bare W(110) slab, surface W atom (bonded to 10 W, and to O of the adsorbate; level with the adsorbate-free surface's top heavy atom; one of 5 alike) beside reacted O3 (split into 3 × O (on W)), adsorbed at a surface density of 0.88 × 10¹⁴ per cm² by r²SCAN ΔSCF on r²SCAN+rVV10 geometries (remark: its lab check passed, but had no case like this; other products may be lower) → W 4f7/2 core-level binding energy relative to EF (calibrated against one experimental peak) 31.48 eV, XPS chemical shift of W 4f7/2 from the substrate component 0.08 eV, W 4f7/2 CLS in the initial-state approximation, relative to the substrate peak 0.26 eV, screening component of the substrate-referenced tungsten 4f7/2 binding-energy shift -0.18 eV
metal-insulator-metal stack (amorphous HfO2, W(110) electrodes, O excess of 6.2 atoms/nm²), W atom (bonded to 3 O at 2.09 to 2.23 Å and 4 W at 2.74 to 3.27 Å; in the electrode's outer plane) in a stack by r²SCAN ΔSCF (remark: atoms' shifts narrowly missed their lab check; one small model of the interface; the stack has a lower, rebuilt form) → W 4f7/2 core-level binding energy referenced to EF and calibrated against one experimental peak 31.76 eV, W 4f core-level shift (CLS) with respect to the mean line inside the electrode 0.68 eV